triclinic Mg2Zn2S2SeTe (P1, #1), (001) biaxial strain, ε = -3%
functional: GGA-PBE
distance from zinc to the furthest atom in its first coordination sphere: 2.613 angstrom
strain perpendicular to the (001) plane: 3.075 %

hexagonal ZnIn2S4 (P63mc, #186)
functional: PET-OMat-S+D3(BJ) (machine-learned potential)
remark: without LO-TO splitting
highest optical phonon frequency at Γ: 368 cm^-1

BaSrHf2O6 (P4/mmm), P4/mmm order with 67% unlike pairs
functional: PET-MAD-S 1.6 (machine-learned potential)
E_rel (reference: P4/mmm ordering, 33% unlike pairs): 2.581 meV atom⁻¹

rhombohedral AuAsO2 (R-3m, #166)
functional: r²SCAN
CBM effective mass: 0.42 m0